First-principles data

formula & system & method & remark & result \\
\hline
Hf$_{0.75}$Zr$_{0.25}$O$_2$ in the polar orthorhombic Pca2_1 phase & stress-free, one quasi-random Hf24Zr8O64 cell, single domain, axis 1 the long one and 3 along the polarization as counted from fluorite & r2SCAN+rVV10 & - & clamped-ion term e33^(0) 0.63 C/m2; e33, ionic part -2.09 C/m2; clamped-ion elastic constant C33 447 GPa \\
Hf$_{0.5}$Zr$_{0.5}$O$_2$ (polar orthorhombic Pca2₁) doped with Ba on 6.25% of the cation sublattice and charge-balanced by vacancies on 3.12% of O sites & (001) film at -2% biaxial strain, one quasi-random Hf15Zr15Ba2O62 cell, single domain, axis 1 the long one and 3 along the polarization as counted from fluorite & r2SCAN+rVV10 & functionals disagree widely & clamped-ion term e33^(0) 0.57 C/m2; e33, ionic part -1.61 C/m2 \\
GaN (wurtzite), In content 33.3% of cation sites & (0001) film at -3% biaxial strain, one quasi-random Ga32In16N48 cell, single domain & r2SCAN+rVV10 & - & clamped-ion term e33^(0) -0.94 C/m2; e33, ionic part 1.56 C/m2; clamped-ion elastic constant C33 456 GPa \\
polar orthorhombic (Pca21) Hf0.5Zr0.5O2 with Pb on 6.25% of the cation sites and compensating vacancies on 3.12% of the O sites & stress-free, one quasi-random Hf15Zr15Pb2O62 cell, single domain, axis 1 the long one and 3 along the polarization as counted from fluorite & r2SCAN+rVV10 & - & clamped-ion term e33^(0) 0.64 C/m2; e33, ionic part -2.00 C/m2; clamped-ion elastic constant C33 410 GPa \\
Hf$_{0.5}$Zr$_{0.5}$O$_2$ (polar orthorhombic Pca2₁) doped with Y on 6.25% of the cation sublattice and charge-balanced by vacancies on 1.56% of O sites & (111) film at -1% biaxial strain, one quasi-random Hf15Zr15Y2O63 cell, single domain, axis 1 the long one and 3 along the polarization as counted from fluorite & r2SCAN+rVV10 & - & clamped-ion term e33^(0) 0.60 C/m2; e33, ionic part -2.13 C/m2; clamped-ion elastic constant C33 440 GPa \\
polar orthorhombic (Pca21) Hf0.5Zr0.5O2 with Be on 3.12% of the cation sites and compensating vacancies on 1.56% of the O sites & (111) film at 0% biaxial strain, one quasi-random Zr16Hf15BeO63 cell, single domain, axis 1 the long one and 3 along the polarization as counted from fluorite & r2SCAN+rVV10 & - & clamped-ion term e33^(0) 0.58 C/m2; e33, ionic part -1.98 C/m2; clamped-ion elastic constant C33 430 GPa \\
polar orthorhombic (Pca21) ZrO2 with Cd on 6.25% of the cation sites and compensating vacancies on 3.12% of the O sites & stress-free, one quasi-random Zr30Cd2O62 cell, single domain, axis 1 the long one and 3 along the polarization as counted from fluorite & r2SCAN+rVV10 & - & clamped-ion term e33^(0) 0.58 C/m2; e33, ionic part -1.84 C/m2; clamped-ion elastic constant C33 402 GPa \\
ZrO$_2$ (polar orthorhombic Pca2₁) doped with Gd on 6.25% of the cation sublattice and charge-balanced by vacancies on 1.56% of O sites & (111) film at 0% biaxial strain, one quasi-random Zr30Gd2O63 cell, single domain, axis 1 the long one and 3 along the polarization as counted from fluorite & r2SCAN+rVV10 & - & clamped-ion term e33^(0) 0.61 C/m2; e33, ionic part -1.68 C/m2; clamped-ion elastic constant C33 420 GPa \\
GaN (wurtzite), Lu content 33.3% of cation sites & (0001) film at +3% biaxial strain, one quasi-random Ga32Lu16N48 cell, single domain & r2SCAN+rVV10 & - & clamped-ion term e33^(0) -0.61 C/m2; e33, ionic part 3.13 C/m2; clamped-ion elastic constant C33 330 GPa \\
polar Pca2₁ phase of ZrO$_2$ doped with N on 3.12% of anion sites and compensated by vacancies on 1.56% of O sites & (001) film at +2% biaxial strain, Zr32O61N2 cell, single domain, axis 1 the long one and 3 along the polarization as counted from fluorite & r2SCAN+rVV10 & - & clamped-ion term e33^(0) 0.58 C/m2; e33, ionic part -2.45 C/m2; clamped-ion elastic constant C33 407 GPa \\
polar orthorhombic (Pca21) ZrO2 with Sc on 6.25% of the cation sites and compensating vacancies on 1.56% of the O sites & (111) film at -3% biaxial strain, one quasi-random Zr30Sc2O63 cell, single domain, axis 1 the long one and 3 along the polarization as counted from fluorite & r2SCAN+rVV10 & - & clamped-ion term e33^(0) 0.63 C/m2; e33, ionic part -3.10 C/m2; clamped-ion elastic constant C33 453 GPa \\
HfO$_2$ (polar orthorhombic Pca2₁) doped with Ba on 3.12% of the cation sublattice and charge-balanced by vacancies on 1.56% of O sites & (001) film at +1% biaxial strain, one quasi-random Hf31BaO63 cell, single domain, axis 1 the long one and 3 along the polarization as counted from fluorite & r2SCAN+rVV10 & - & clamped-ion term e33^(0) 0.56 C/m2; e33, ionic part -2.26 C/m2; clamped-ion elastic constant C33 429 GPa \\
cation-deficient wurtzite Al$_{0.75}$Sc$_{0.25}$N with 2.08% of cation sites vacant to compensate Zr on 6.25% of cation sites & (0001) film at 0% biaxial strain, one quasi-random Al32Sc12Zr3N48 cell, single domain & r2SCAN+rVV10 & - & clamped-ion term e33^(0) -0.43 C/m2; e33, ionic part 3.12 C/m2; clamped-ion elastic constant C33 375 GPa \\
AlN (wurtzite), Sc content 16.7% of cation sites & (0001) film at +3% biaxial strain, one quasi-random Al40Sc8N48 cell, single domain & r2SCAN+rVV10 & - & clamped-ion term e33^(0) -0.29 C/m2; e33, ionic part 3.16 C/m2; clamped-ion elastic constant C33 366 GPa \\
w-AlN with 41.7% Sc on the cation sublattice, ordered as complete columns parallel to c & stress-free, Al28Sc20N48 cell, single domain & r2SCAN+rVV10 & - & clamped-ion term e33^(0) -0.45 C/m2; e33, ionic part 3.43 C/m2; clamped-ion elastic constant C33 342 GPa \\
boron-doped wurtzite AlN (25% of cation sites) with dopants only in alternate basal planes & stress-free, Al36B12N48 cell, single domain & r2SCAN+rVV10 & - & clamped-ion term e33^(0) -0.48 C/m2; e33, ionic part 1.99 C/m2; clamped-ion elastic constant C33 547 GPa \\
HfO$_2$ (polar orthorhombic Pca2₁) doped with Co on 3.12% of the cation sublattice and charge-balanced by vacancies on 1.56% of O sites & stress-free, one quasi-random Hf31CoO63 cell, single domain, axis 1 the long one and 3 along the polarization as counted from fluorite & r2SCAN+rVV10 & - & clamped-ion term e33^(0) 0.59 C/m2; e33, ionic part -1.87 C/m2; clamped-ion elastic constant C33 447 GPa \\
Y,Ga-codoped polar orthorhombic (Pca2_1) Hf$_{0.5}$Zr$_{0.5}$O$_2$ with Y on 3.12% and Ga on 3.12% of the cation sites and compensating vacancies on 1.56% of the O sites & stress-free, one quasi-random Hf15Zr15YGaO63 cell, single domain, axis 1 the long one and 3 along the polarization as counted from fluorite & r2SCAN+rVV10 & - & clamped-ion term e33^(0) 0.60 C/m2; e33, ionic part -1.87 C/m2; clamped-ion elastic constant C33 439 GPa \\
tellurium-doped ZrO$_2$ in the polar Pca2_1 phase, Te on 6.25% of cation sites & stress-free, one quasi-random Zr30Te2O64 cell, single domain, axis 1 the long one and 3 along the polarization as counted from fluorite & r2SCAN+rVV10 & - & clamped-ion term e33^(0) 0.66 C/m2; e33, ionic part -1.83 C/m2; clamped-ion elastic constant C33 412 GPa \\
Hf$_{0.5}$Zr$_{0.5}$O$_2$ (polar orthorhombic Pca2₁) doped with Ga on 6.25% of the cation sublattice and charge-balanced by vacancies on 1.56% of O sites & (111) film at 0% biaxial strain, one quasi-random Hf15Zr15Ga2O63 cell, single domain, axis 1 the long one and 3 along the polarization as counted from fluorite & r2SCAN+rVV10 & - & clamped-ion term e33^(0) 0.58 C/m2; e33, ionic part -1.87 C/m2; clamped-ion elastic constant C33 444 GPa \\
wurtzite ZnO with Be on 25% of the cation sites & (0001) film at -3% biaxial strain, one quasi-random Zn36Be12O48 cell, single domain & r2SCAN+rVV10 & functionals disagree widely & clamped-ion term e33^(0) -0.71 C/m2; e33, ionic part 1.14 C/m2 \\
polar orthorhombic (Pca21) HfO2 with Y on 12.5% of the cation sites and F on 6.25% of the anion sites & stress-free, one quasi-random Hf28Y4O60F4 cell, single domain, axis 1 the long one and 3 along the polarization as counted from fluorite & r2SCAN+rVV10 & - & clamped-ion term e33^(0) 0.54 C/m2; e33, ionic part -1.70 C/m2; clamped-ion elastic constant C33 428 GPa \\
ZnO (wurtzite), Mg content 16.7% of cation sites & (0001) film at +1% biaxial strain, one quasi-random Zn40Mg8O48 cell, single domain & r2SCAN+rVV10 & - & clamped-ion term e33^(0) -0.56 C/m2; e33, ionic part 2.10 C/m2; clamped-ion elastic constant C33 288 GPa \\
wurtzite AlN with Ca on 8.33% of the cation sites and Hf on 8.33% of the cation sites & (0001) film at +2% biaxial strain, one quasi-random Al40Ca4Hf4N48 cell, single domain & r2SCAN+rVV10 & - & clamped-ion term e33^(0) -0.35 C/m2; e33, ionic part 2.59 C/m2; clamped-ion elastic constant C33 391 GPa \\